rev-vdW-DF2 run on adsorbed AlH2Cl on Al-terminated RuAl(100) finished: shortest bond from adsorbate Al to surface Ru = 2.55 Å, shortest bond from adsorbate Al to surface Al = 2.56 Å, shortest bond from adsorbate H to surface Al = 1.80 Å, Al-Cl bond length within the adsorbate = 2.15 Å, Al-H bond length within the adsorbate = 1.73 Å
PBEsol on HSE06 geometries run on magnesia, nitrogen at the oxygen position, charge +1, spin 1, about D3d symmetry, nucleus: O with 6 Mg at 2.08 to 2.11 Å, 2.98 Å from the atom with the most spin, mean of 6 alike finished: isotropic ¹⁷O hyperfine coupling a = 0.39 MHz, axial ¹⁷O hyperfine coupling b (A∥ = a + 2b) = -1.77 MHz, quadrupole coupling eQVzz/h of ¹⁷O = 0.25 MHz, net spin on the atom (in its Voronoi cell) = 0.018 electrons
r²SCAN run on t-Hf0.5Zr0.5O2:Ga (P42/nmc) with 12.5% Ga on the cation sublattice and 3.12% charge-compensating V_O on the O sublattice, zero external stress, random alloy modelled by one Hf14Zr14Ga4O62 SQS (remark: the same calculation in r2SCAN+rVV10 missed its lab check; the tetragonal cell is distorted, and is tetragonal only on average) finished: energy relative to the polar Pca21 phase = -28.5 meV per formula unit
r2SCAN+rVV10 run on O3 adsorbed on the clean GaN(10-10) surface, coverage 1.01 × 10¹⁴ cm⁻², molecular state (remark: at best metastable, as a reacted form is lower in r2SCAN+rVV10) finished: shortest bond from adsorbate O to surface Ga = 1.85 Å, shortest bond from adsorbate O to surface N = 1.44 Å, largest change in O-O bond length on adsorption = 0.235 Å
optB88-vdW//rev-vdW-DF2 run on reaction SiH3N(CH3)2* → SiH2N(CH3)2* + H* on Co/Si-terminated CoSi(100) precovered with 1.3 iPr-amd per nm², 1.56 nm² cell, iPr-amd: N,N'-diisopropylacetamidinate (remark: the same calculation in rev-vdW-DF2 missed its lab check on clean surfaces' barriers; it may split as it lands) finished: activation barrier from the adsorbed reactant = 0.08 eV
one-shot HSE06 on r2SCAN+rVV10 orbitals and geometries run on substrate-free Hf0.5Zr0.5O2 film with a thickness of 8 cation layers, cut parallel to the (101) plane of the polar Pca21 crystal, c as the polar axis, Hf and Zr alternating plane by plane, each face of the 37 Å² slab cell carrying 1 × (NH instead of O) (remark: not checked against measurements; sensitive to the arrangement of H; the k-mesh can miss a band edge) finished: electron affinity (from the bulk band edge, polarization's positive face) = 0.43 eV, electron affinity (from the bulk band edge, polarization's negative face) = 2.02 eV
r²SCAN run on tetragonal P42/nmc Hf0.5Zr0.5O2 co-doped with V on 12.5% of cation sites and N on 6.25% of anion sites, zero external stress, random alloy modelled by one Hf14Zr14V4O60N4 SQS (remark: not checked against measurements; the tetragonal cell is distorted, and is tetragonal only on average) finished: mean optical permittivity = 5.26
GGA-PBEsol run on a 4-atom Pt cluster on Pt(111), lowest form found, unreacted with the surface (remark: the same calculation in r2SCAN+rVV10 missed its lab check; the program warned about an electronic state) finished: binding energy per atom against free atoms (positive if bound) = 5.45 eV
HSE run on monoclinic indium gallium zinc oxide (P2/m), nitrogen at the oxygen position, ordered cation arrangement, O site bonded to 3 In and 1 Zn at 2.12 Å on average, net magnetization 0 μB (q = +5), 1 μB (q = +4) (remark: it has rearranged away from the named sites; an unsure charge correction; such energies were too low in their lab check) finished: vertical emission energy if radiative (electron capture at charge +5) = 1.21 eV, vertical photoionization energy (hole release from charge +5) = 1.81 eV
ωB97M-V//r2SCAN+rVV10 run on NF3 adsorbate on a fluorinated m-ZrO2(-111) slab, 18.0 F atoms/nm², coverage 0.75 × 10¹⁴ cm⁻², molecular state (remark: not checked against measurements; the surface is metastable, as it has a lower form) finished: adsorption energy (negative if bound) = -0.33 eV
LAK on r2SCAN geometries run on amorphous ternary oxide containing indium and zinc in a mole ratio of 1 to 5, O atom (bonded to 3 Zn; to 1 In and 3 Zn without the defect; 1.58 Å from the defect) at interstitial H (charge -1; as a hydroxyl; nearest metals Zn at 2.3 Å, Zn at 2.3 Å, In at 2.5 Å, Zn at 2.6 Å and Zn at 2.6 Å) (remark: such values missed their lab check; a learned potential made the glass; it may ionize in a larger cell; metals trap two of the electrons, and in HSE06 such forms are almost never as stable as charge +1; includes a lasting rearrangement of the glass) finished: quadrupole coupling C_Q of ¹⁷O = 2.36 MHz
r²SCAN run on hexagonal aluminium nitride (P6_3mc), Mg substituting for Al at a mixed (a+c) threading dislocation, b = (1/3)⟨11-23⟩, u = [0001], gliding on (1-100), lowest-energy core of those found, linear defect density 1/(10.0 Å) (remark: not checked against measurements) finished: transition level above the bulk valence band (+1/-1, at the core) = 1.34 eV, transition level above the bulk valence band (0/-1, in the bulk) = 0.30 eV
GGA-PBEsol run on boron-doped Al0.67Sc0.33N, hexagonal BN-like polymorph with planarity enforced, 8.33% cation-site doping, epitaxially strained to the (0001) plane of the wurtzite phase at +1% biaxial strain, single Al28Sc16B4N48 SQS (remark: not checked against measurements) finished: lattice constant a = 3.284 Å, lattice constant c = 4.509 Å
r2SCAN+rVV10 run on HfO2 (polar orthorhombic Pca2₁) doped with Fe on 12.5% of the cation sublattice and charge-balanced by vacancies on 3.12% of O sites, zero external stress, random alloy modelled by one Hf28Fe4O62 SQS (remark: not checked against measurements) finished: lattice constant a = 5.222 Å, lattice constant b = 5.003 Å, lattice constant c = 5.044 Å
r2SCAN+rVV10 run on clean Ru(0001), reaction Ru(dmbd)(CO)3 → C9H9O3Ru* + H* (by C-H scission; Ru(dmbd)(CO)3 = tricarbonyl(2,3-dimethylbutadiene)ruthenium) at a full inhibitor layer of aniline (bound by aniline → C6H6N* + ½ H2; 1.9 per nm²), supercell area of 1.57 nm² (remark: an unconfirmed saddle; other bonds change too) finished: Bader charge of the reacting Ru atom at the transition state = 0.14 e, Bader charge of the reacting C atom at the transition state = -0.44 e, Bader charge of the reacting H atom at the transition state = -0.03 e
B3LYP-D4/C-PCM run on intermediate in the aqueous cleavage of the Si-Cl bond of Si(OSiH3)3-Cl (a cluster model of SiO2 with leftover Cl) by acid hydrolysis with H3O⁺, 3 further explicit waters, etchant at 1 mol/L, associative path; at this point: adduct finished: Si-Cl distance (bond to the leaving group) = 2.304 Å
r2SCAN molecular dynamics run on clean Mo(110), one impact of a neutral 25 eV Ar atom, normally incident, aimed 0.87 Å from a top-layer Mo atom and 0.84 Å from one 2.1 Å deep, substrate temperature 0 K, depths relative to the highest substrate atom, negative above it (remark: one trajectory, not a mean) finished: depth of the projectile (at 1.2 fs) = -4.12 Å, depth of the projectile (at 7.1 fs) = -3.47 Å, depth of the projectile (at 13 fs) = -2.82 Å, depth of the projectile (at 19 fs) = -2.17 Å, depth of the projectile (at 25.3 fs) = -1.53 Å, depth of the projectile (at 30 fs) = -1.19 Å
BEEF-vdW on rev-vdW-DF2 geometries run on clean Cu(100), ordered monolayer of the phosphonic acid C12H27O3P (R-PO(OH)2 → RPO3* + H2, R = dodecyl), Γ = 3.94 molecules nm⁻², 1/cell (remark: not checked against measurements) finished: reaction energy per molecule (from the uncoated surface and the gas, negative if favourable) = -1.68 eV, work function of the uncoated surface = 4.73 eV
a collision-limit estimate on ωB97M(2)//PBE0-D3(BJ) run on gas-phase reaction Sb(NiPr2)3 → Sb(NiPr2)2 + NiPr2 (remark: not checked against measurements) finished: log10 of an upper bound on the high-pressure rate constant in s⁻¹ (200 °C) = -0.9, log10 of an upper bound on the high-pressure rate constant in s⁻¹ (300 °C) = 3.0, log10 of an upper bound on the high-pressure rate constant in s⁻¹ (400 °C) = 5.7
HSE06 ΔSCF on r2SCAN+rVV10 geometries run on (101) surface of α-cristobalite SiO2 bearing 2.4 trimethylsiloxy and 2.4 OH groups per square nanometer, C atom (in C6H10; bonded to 2 C, and to Si of the surface) of reacted 3-hexyne (turned into C7H13 (with CH3 from the slab, on Si)), surface coverage 0.61 nm⁻² (remark: its lab check passed, but had no case like this; one of several forms of this termination; other products may be lower) finished: core-level C 1s binding energy (from the vacuum level of the adsorbate-free surface, calibrated to one measured line) = 288.28 eV
r2SCAN+rVV10 run on free-standing α-Ga2O3(01-12) thin film (corundum, R-3c, 14 cation layers), bare slab, Miller indices for a 5.0 × 5.0 × 13.4 Å cell (remark: not checked against measurements) finished: effective coordination number in cation layer 7 (counted from the surface, mean of both faces) = 5.7
LAK ΔSCF on r2SCAN geometries run on amorphous In-Ga-Zn-O (In:Ga:Zn = 2:2:1), O atom (of a hydroxyl; neighbours Zn at 1.93 Å (which has 4 O), In at 2.13 Å (6 O), In at 2.29 Å (5 O); H at 1.044 Å; 1.04 Å from the defect) at interstitial H (charge -1; as a hydroxyl; nearest metals Zn at 2.3 Å, Ga at 2.4 Å, Ga at 2.4 Å, In at 2.8 Å and In at 2.9 Å) (remark: a learned potential made the glass; it may ionize in a larger cell; metals trap two of the electrons, and in HSE06 such forms are almost never as stable as charge +1; without the cell's charged background, about 0.2 eV higher per unit of positive charge) finished: core-level O 1s binding-energy shift (relative to its element's mean in the defect-free film) = 0.13 eV
RPBE on r2SCAN+rVV10 geometries run on single Mo atom on free-standing monolayer 1H-WS2 with a V_WS6 vacancy complex (one W and its six S neighbours missing) (remark: the same calculation in r2SCAN+rVV10 missed its lab check; the empty opening is metastable) finished: binding energy (at its deepest site, against the free atom, positive if bound) = 6.75 eV, energy relative to the free atom (at the transition state for passing through) = -6.33 eV, energy relative to an adatom on the pristine sheet (at its deepest site) = -6.43 eV, energy relative to an adatom on the pristine sheet (at the transition state for passing through) = -6.02 eV
r²SCAN run on hexagonal Al3Ir (P6_3/mmc), oxygen interstitial (remark: the lattice has imaginary phonons in one or more functionals) finished: relaxation volume (192-site supercell) = 6.1 Å³, distance from the defect atom to the nearest Al atom = 1.84 Å, Bader charge of the O defect atom = -1.89 e